Simulation summary

DFT-PBEsol gives Y5Al2Bi2 (space group Cmce, No. 64) a crystallographic density Dx of 6.19 g/cm3, an energy relative to the most stable decomposition products of 12 meV atom⁻¹ and a D(EF) of 0.82 per eV per atom.
DFT-r2SCAN gives BaTi2Nb2O6 (space group P4/mmm) a crystallographic density Dx of 6.19 g/cm3, an energy relative to the most stable decomposition products of 19 meV atom⁻¹, a cohesion energy of 6.61 eV atom⁻¹ and a D(EF) of 0.16 per eV per atom.
DFT-r2SCAN gives Rb2HfS3 (space group Pnma, No. 62) a crystallographic density Dx of 3.99 g/cm3, an energy relative to the most stable decomposition products of -70 meV atom⁻¹ and a cohesion energy of 4.52 eV atom⁻¹.
DFT-r2SCAN predicts that SrLaN4 (space group P4/mmm, No. 123) has a crystallographic density Dx of 5.29 g/cm3, an energy relative to the most stable decomposition products of 57 meV atom⁻¹, a cohesion energy of 4.94 eV atom⁻¹ and a D(EF) of 0.42 per eV per atom.